1. amorphous SiO2 with 4.1 OH per nm², band of the O-H stretch of hydrogen-bonded OH bonded to Si (the 2nd highest in wavenumber of 3 such; one mode per cell) at the reacting site before the step O-H* + HfCl4 → O-HfCl3* + HCl, 1.5 nm² cell: rev-vdW-DF2 (remark: not checked against measurements; one small patch, and a learned potential made the glass) IR band intensity per simulation cell (electric field along the surface normal) 0.1 km/mol
2. added fluorine atom in amorphous Ti37Al27C36, single cell, highest saddle point on the lowest-barrier percolation path, Al neighbors at 1.80, 1.81 and 2.67 Å, no ZPE correction: RPBE on rescaled r²SCAN geometries (remark: not checked against measurements; for H in metallic glasses such barriers are mostly above the measured ones; a learned potential made the glass) permeation activation energy EP per atom with respect to F2 gas -1.85 eV, diffusion energy barrier 1.80 eV
3. interstitially incorporated O2 molecule in amorphous gallium-zinc oxide (Ga:Zn molar ratio of 1:1), charge 0, as a triplet O2 molecule, with O bonded to Zn at 2.46 Å, and O bonded to no metal: r²SCAN (remark: a learned potential made the glass) bond length d(O-O) 1.207 Å, highest harmonic frequency from a partial Hessian of the defect atoms only 1567 1/cm, average net Bader charge on that O -0.04 e
4. Ga2O3 with an amorphous structure, Ga atom (bonded to 6 O; 3.67 Å from the defect) at interstitial H (charge -1; as H on metal; nearest metals Ga at 1.6 Å, Ga at 2.5 Å, Ga at 2.6 Å, Ga at 2.8 Å and Ga at 3.7 Å): LAK on r²SCAN geometries (remark: such values missed their lab check; a learned potential made the glass; usually not the lowest form at this charge; includes a lasting rearrangement of the glass) NQCC C_Q for Ga-71 -22.3 MHz